Compound & Symmetry & Case & Method & Remark & Energy of the effective phonon mode at charge +2, 1D configuration coordinate for the +2/+1 transition [meV] & Lattice relaxation energy in charge state +1, starting from the relaxed structure of charge state +2 [eV] & Huang–Rhys factor on the q = +1 potential energy surface, starting from the q = +2 structure & Energy of the effective phonon mode at charge +1, 1D configuration coordinate for the +2/+1 transition [meV] & Free-to-bound emission linewidth at 0 K (electron capture in charge state +2) [eV] \\
\hline
InGaZnO4 & P2/m & Sn on Ga's site next to a vacancy of O, with its cations ordered, on the O site with 2 Ga + 2 Zn neighbours at a mean 1.99 Å, net spin 1 μB at charge +2 and 0 μB at charge +1 & r2SCAN & one charge is never the lowest (negative U); the pair isn't bound at some charges; such values missed their lab check & 18 & 0.91 & 34 & 21 & 0.41 \\